| compound | symmetry | system | functional | D(E) averaged from about 0.4 eV below to about 0.4 eV above E$_{F}$ [states/eV per atom] |
|---|---|---|---|---|
| Pt6 Sc1 Zn1 | P4/mmm | mercury dopant on a zinc site, 1 in 4 | DFT-LDA | 0.711 |
| La2 P1 Sr1 | Cm | - | r2SCAN meta-GGA | 1.237 |
| Sn6AsTe3S2 | C2/m | Bi substituting for Sn (site 1 of 2), 1 in 18 | r2SCAN meta-GGA | 0.240 |
| 211 MAX phase Nb$_{2}$AlC | - | magnesium dopant on an aluminum site, 1 in 8 | HSE06 hybrid DFT | 0.303 |